a-In–Ga–Zn–O with cation ratio In:Ga:Zn = 2:1:3, In atom (neighbours O at 2.07, 2.10, 2.20, 2.26 and 2.31 Å; nearest metal Zn at 3.18 Å; 5.22 Å from the defect) at an O vacancy (charge +1; the missing O was bonded to 1 Ga and 3 Zn; nearest metals Ga at 1.8 Å, Zn at 1.9 Å, Zn at 2.4 Å, Zn at 2.4 Å and Zn at 3.3 Å) by r2SCAN (remark: not checked against measurements; a learned potential made the glass; it may ionize in a larger cell; this method's Ga and In couplings were 30 to 70% too small in two measured radicals; the isotropic part lacks core polarization; this form is never the stable one in HSE06) -> isotropic hyperfine parameter a for In-115 75.6 MHz, ¹¹⁵In A-tensor principal value (smallest by absolute value) 74.4 MHz, intermediate-magnitude principal value of the ¹¹⁵In hyperfine tensor 74.5 MHz, ¹¹⁵In hyperfine coupling tensor principal component (largest in magnitude) 77.8 MHz
amorphous InGaZnO4 (cooled at 3 K/ps), In atom (neighbours O at 2.06, 2.11, 2.21, 2.30, 2.33 and 2.34 Å; nearest metal Ga at 3.10 Å; 2.89 Å from the defect) at interstitial H (charge 0; as H on metal; nearest metals Zn at 1.7 Å, Ga at 2.1 Å, Ga at 2.6 Å, In at 2.9 Å and In at 3.3 Å) by r2SCAN (remark: a learned potential made the glass; the structure isn't a minimum in HSE06; this method's Ga and In couplings were 30 to 70% too small in two measured radicals; the isotropic part lacks core polarization; this form is never the stable one in HSE06) -> isotropic hyperfine parameter a for In-115 -45.1 MHz, ¹¹⁵In A-tensor principal value (smallest by absolute value) -44.3 MHz, intermediate-magnitude principal value of the ¹¹⁵In hyperfine tensor -44.8 MHz, ¹¹⁵In hyperfine coupling tensor principal component (largest in magnitude) -46.1 MHz
amorphous In-Ga-Zn oxide (In:Ga:Zn = 10:1:1), In atom (neighbours O at 2.05, 2.08 and 2.08 Å; nearest metal In at 3.21 Å; 3.77 Å from the defect) with the most spin in its sphere at an O vacancy holding one H (charge 0; as H on metal; the missing O was bonded to 3 In; nearest metals In at 2.1 Å, In at 2.1 Å, In at 3.1 Å, In at 3.7 Å and Ga at 3.7 Å) by r2SCAN (remark: not checked against measurements; a learned potential made the glass; it may ionize in a larger cell; this method's Ga and In couplings were 30 to 70% too small in two measured radicals; the isotropic part lacks core polarization; this form is never the stable one in HSE06) -> isotropic hyperfine parameter a for In-115 4780 MHz, ¹¹⁵In A-tensor principal value (smallest by absolute value) 4713 MHz, intermediate-magnitude principal value of the ¹¹⁵In hyperfine tensor 4715 MHz, ¹¹⁵In hyperfine coupling tensor principal component (largest in magnitude) 4911 MHz
a-In–Ga–Zn–O with cation ratio In:Ga:Zn = 2:1:1, In atom (neighbours O at 2.11, 2.13, 2.16, 2.18 and 2.34 Å; nearest metal Zn at 2.96 Å; 2.08 Å from the defect) with the most spin in its sphere at an O vacancy (charge +1; the missing O was bonded to 3 In and 1 Zn; nearest metals In at 2.1 Å, Zn at 2.2 Å, In at 2.2 Å, In at 2.6 Å and Ga at 3.3 Å) by r2SCAN (remark: not checked against measurements; a learned potential made the glass; it may ionize in a larger cell; this method's Ga and In couplings were 30 to 70% too small in two measured radicals; the isotropic part lacks core polarization; this form is never the stable one in HSE06) -> isotropic hyperfine parameter a for In-115 1557 MHz, ¹¹⁵In A-tensor principal value (smallest by absolute value) 1515 MHz, intermediate-magnitude principal value of the ¹¹⁵In hyperfine tensor 1516 MHz, ¹¹⁵In hyperfine coupling tensor principal component (largest in magnitude) 1641 MHz
amorphous In-Ga-Zn oxide (In:Ga:Zn = 1:3:6), In atom (neighbours O at 2.06, 2.09, 2.15, 2.15 and 2.20 Å; nearest metal Zn at 2.97 Å; 5.11 Å from the defect) at an O vacancy holding one H (charge 0; as H on metal; the missing O was bonded to 1 In, 2 Ga and 1 Zn; nearest metals Ga at 1.7 Å, Ga at 1.9 Å, Zn at 1.9 Å, In at 2.6 Å and Ga at 3.2 Å) by r2SCAN (remark: not checked against measurements; a learned potential made the glass; this method's Ga and In couplings were 30 to 70% too small in two measured radicals; the isotropic part lacks core polarization; this form is never the stable one in HSE06) -> isotropic hyperfine parameter a for In-115 86.1 MHz, ¹¹⁵In A-tensor principal value (smallest by absolute value) 83.0 MHz, intermediate-magnitude principal value of the ¹¹⁵In hyperfine tensor 83.6 MHz, ¹¹⁵In hyperfine coupling tensor principal component (largest in magnitude) 91.6 MHz
a-In–Ga–Zn–O with cation ratio In:Ga:Zn = 4:1:1, In atom (neighbours O at 2.05, 2.14, 2.16 and 2.25 Å; nearest metal In at 3.38 Å; 1.98 Å from the defect) at an O vacancy (charge +1; the missing O was bonded to 2 In and 1 Ga; nearest metals In at 1.9 Å, In at 2.0 Å, Ga at 2.8 Å, In at 3.2 Å and In at 4.0 Å) by HSE06 on r²SCAN geometries (remark: not checked against measurements; a learned potential made the glass; it may ionize in a larger cell; this method's Ga and In couplings were 30 to 70% too small in two measured radicals; the isotropic part lacks core polarization; this form is never the stable one in HSE06) -> isotropic hyperfine parameter a for In-115 1617 MHz, ¹¹⁵In A-tensor principal value (smallest by absolute value) 1561 MHz, intermediate-magnitude principal value of the ¹¹⁵In hyperfine tensor 1563 MHz, ¹¹⁵In hyperfine coupling tensor principal component (largest in magnitude) 1726 MHz
a-In–Ga–Zn–O with cation ratio In:Ga:Zn = 1:1:2, In atom (neighbours O at 2.10, 2.11, 2.14 and 2.18 Å; nearest metal Zn at 2.81 Å; 2.06 Å from the defect) with the most spin in its sphere at an O vacancy (charge +1; the missing O was bonded to 3 In and 1 Zn; nearest metals Zn at 1.9 Å, In at 2.1 Å, In at 2.4 Å, In at 2.7 Å and Zn at 3.6 Å) by HSE06 on r²SCAN geometries (remark: not checked against measurements; a learned potential made the glass; it may ionize in a larger cell; this method's Ga and In couplings were 30 to 70% too small in two measured radicals; the isotropic part lacks core polarization; this form is never the stable one in HSE06) -> isotropic hyperfine parameter a for In-115 3965 MHz, ¹¹⁵In A-tensor principal value (smallest by absolute value) 3892 MHz, intermediate-magnitude principal value of the ¹¹⁵In hyperfine tensor 3897 MHz, ¹¹⁵In hyperfine coupling tensor principal component (largest in magnitude) 4107 MHz
amorphous In-Zn oxide (In:Zn = 1:5), In atom (neighbours O at 2.13, 2.15, 2.17, 2.23, 2.32 and 2.36 Å; nearest metal Zn at 3.15 Å; 5.19 Å from the defect) at an O vacancy holding one H (charge 0; as H on metal; the missing O was bonded to 1 In and 2 Zn; nearest metals In at 1.7 Å, Zn at 2.2 Å, Zn at 2.5 Å, Zn at 2.6 Å and Zn at 3.1 Å) by r2SCAN (remark: not checked against measurements; a learned potential made the glass; this method's Ga and In couplings were 30 to 70% too small in two measured radicals; the isotropic part lacks core polarization; this form is never the stable one in HSE06) -> isotropic hyperfine parameter a for In-115 -19.7 MHz, ¹¹⁵In A-tensor principal value (smallest by absolute value) -18.1 MHz, intermediate-magnitude principal value of the ¹¹⁵In hyperfine tensor -20.3 MHz, ¹¹⁵In hyperfine coupling tensor principal component (largest in magnitude) -20.6 MHz
a-In–Ga–Zn–O with cation ratio In:Ga:Zn = 1:4:1, In atom (neighbours O at 2.04, 2.08, 2.09, 2.13 and 2.16 Å; nearest metal Ga at 2.89 Å; 4.88 Å from the defect) at an O vacancy (charge +1; the missing O was bonded to 1 In, 1 Ga and 1 Zn; nearest metals Ga at 1.7 Å, In at 2.0 Å, Zn at 2.5 Å, Ga at 3.2 Å and Ga at 3.5 Å) by LAK on r²SCAN geometries (remark: not checked against measurements; a learned potential made the glass; the isotropic part lacks core polarization; this form is never the stable one in HSE06) -> isotropic hyperfine parameter a for In-115 44.8 MHz, ¹¹⁵In A-tensor principal value (smallest by absolute value) 42.5 MHz, intermediate-magnitude principal value of the ¹¹⁵In hyperfine tensor 43.1 MHz, ¹¹⁵In hyperfine coupling tensor principal component (largest in magnitude) 48.7 MHz
amorphous In-Ga-Zn oxide (In:Ga:Zn = 3:1:1), In atom (neighbours O at 2.08, 2.08, 2.11, 2.28, 2.37 and 2.60 Å; nearest metal Zn at 3.09 Å; 4.84 Å from the defect) at an O vacancy (charge +1; the missing O was bonded to 2 In and 1 Ga; nearest metals Ga at 1.8 Å, In at 2.0 Å, In at 2.9 Å, In at 3.3 Å and Zn at 3.3 Å) by r2SCAN (remark: not checked against measurements; a learned potential made the glass; this method's Ga and In couplings were 30 to 70% too small in two measured radicals; the isotropic part lacks core polarization; this form is never the stable one in HSE06) -> isotropic hyperfine parameter a for In-115 143 MHz, ¹¹⁵In A-tensor principal value (smallest by absolute value) 142 MHz, intermediate-magnitude principal value of the ¹¹⁵In hyperfine tensor 142 MHz, ¹¹⁵In hyperfine coupling tensor principal component (largest in magnitude) 146 MHz
a-In–Ga–Zn–O with cation ratio In:Ga:Zn = 3:1:2, In atom (neighbours O at 2.12, 2.14, 2.17, 2.19, 2.25 and 2.36 Å; nearest metal Zn at 3.02 Å; 3.52 Å from the defect) at interstitial H (charge 0; as H on metal; nearest metals Zn at 1.7 Å, Zn at 1.9 Å, In at 2.7 Å, Ga at 3.1 Å and In at 3.3 Å) by LAK on r²SCAN geometries (remark: a learned potential made the glass; the structure isn't a minimum in HSE06; the isotropic part lacks core polarization; this form is never the stable one in HSE06) -> isotropic hyperfine parameter a for In-115 -36.5 MHz, ¹¹⁵In A-tensor principal value (smallest by absolute value) -35.7 MHz, intermediate-magnitude principal value of the ¹¹⁵In hyperfine tensor -36.4 MHz, ¹¹⁵In hyperfine coupling tensor principal component (largest in magnitude) -37.3 MHz
amorphous In-Ga oxide (In:Ga = 1:2), In atom (neighbours O at 2.11, 2.17 and 2.23 Å; H at 2.11 Å; nearest metal Ga at 3.19 Å; 2.07 Å from the defect) with the most spin in its sphere at an O vacancy holding one H (charge 0; as H on metal; the missing O was bonded to 1 In and 3 Ga; nearest metals Ga at 2.1 Å, In at 2.1 Å, Ga at 2.3 Å, Ga at 2.4 Å and Ga at 3.3 Å) by r2SCAN (remark: not checked against measurements; a learned potential made the glass; this method's Ga and In couplings were 30 to 70% too small in two measured radicals; the isotropic part lacks core polarization; this form is never the stable one in HSE06) -> isotropic hyperfine parameter a for In-115 6876 MHz, ¹¹⁵In A-tensor principal value (smallest by absolute value) 6797 MHz, intermediate-magnitude principal value of the ¹¹⁵In hyperfine tensor 6800 MHz, ¹¹⁵In hyperfine coupling tensor principal component (largest in magnitude) 7031 MHz
amorphous In-Ga oxide (In:Ga = 1:1), In atom (neighbours O at 2.07, 2.10, 2.12 and 2.17 Å; nearest metal Ga at 2.99 Å; 2.06 Å from the defect) with the most spin in its sphere at an O vacancy (charge +1; the missing O was bonded to 3 In and 1 Ga; nearest metals In at 2.1 Å, In at 2.2 Å, In at 2.5 Å, Ga at 3.2 Å and Ga at 3.2 Å) by r2SCAN (remark: not checked against measurements; a learned potential made the glass; this method's Ga and In couplings were 30 to 70% too small in two measured radicals; the isotropic part lacks core polarization; this form is never the stable one in HSE06) -> isotropic hyperfine parameter a for In-115 2102 MHz, ¹¹⁵In A-tensor principal value (smallest by absolute value) 2038 MHz, intermediate-magnitude principal value of the ¹¹⁵In hyperfine tensor 2043 MHz, ¹¹⁵In hyperfine coupling tensor principal component (largest in magnitude) 2224 MHz
a-In–Ga–Zn–O with cation ratio In:Ga:Zn = 2:3:1, In atom (neighbours O at 2.09, 2.10, 2.10 and 2.25 Å; nearest metal Ga at 3.21 Å; 2.03 Å from the defect) with the most spin in its sphere at an O vacancy holding one H (charge 0; as H on metal; the missing O was bonded to 2 In, 1 Ga and 1 Zn; nearest metals In at 1.9 Å, In at 2.0 Å, In at 2.6 Å, In at 2.8 Å and Ga at 3.4 Å) by LAK on r²SCAN geometries (remark: not checked against measurements; a learned potential made the glass; the isotropic part lacks core polarization; this form is never the stable one in HSE06) -> isotropic hyperfine parameter a for In-115 1905 MHz, ¹¹⁵In A-tensor principal value (smallest by absolute value) 1851 MHz, intermediate-magnitude principal value of the ¹¹⁵In hyperfine tensor 1855 MHz, ¹¹⁵In hyperfine coupling tensor principal component (largest in magnitude) 2008 MHz
amorphous oxide of In and Ga in the atomic ratio 1:5, In atom (neighbours O at 2.11, 2.16, 2.18, 2.20, 2.33 and 2.40 Å; nearest metal Ga at 3.17 Å; 6.76 Å from the defect) at an O vacancy holding one H (charge 0; as H on metal; the missing O was bonded to 3 Ga; nearest metals Ga at 1.8 Å, Ga at 2.1 Å, Ga at 2.3 Å, Ga at 3.2 Å and Ga at 3.3 Å) by LAK on r²SCAN geometries (remark: not checked against measurements; a learned potential made the glass; it may ionize in a larger cell; the isotropic part lacks core polarization; this form is never the stable one in HSE06) -> isotropic hyperfine parameter a for In-115 23.9 MHz, ¹¹⁵In A-tensor principal value (smallest by absolute value) 23.6 MHz, intermediate-magnitude principal value of the ¹¹⁵In hyperfine tensor 23.9 MHz, ¹¹⁵In hyperfine coupling tensor principal component (largest in magnitude) 24.2 MHz
amorphous oxide of In and Ga in the atomic ratio 3:1, In atom (neighbours O at 2.03, 2.03, 2.10 and 2.13 Å; nearest metal Ga at 3.12 Å; 5.31 Å from the defect) at an O vacancy (charge +1; the missing O was bonded to 2 In and 1 Ga; nearest metals Ga at 2.0 Å, In at 2.3 Å, In at 2.4 Å, Ga at 2.9 Å and In at 3.5 Å) by HSE06 on r²SCAN geometries (remark: not checked against measurements; a learned potential made the glass; it may ionize in a larger cell; this method's Ga and In couplings were 30 to 70% too small in two measured radicals; the isotropic part lacks core polarization; this form is never the stable one in HSE06) -> isotropic hyperfine parameter a for In-115 190 MHz, ¹¹⁵In A-tensor principal value (smallest by absolute value) 188 MHz, intermediate-magnitude principal value of the ¹¹⁵In hyperfine tensor 189 MHz, ¹¹⁵In hyperfine coupling tensor principal component (largest in magnitude) 194 MHz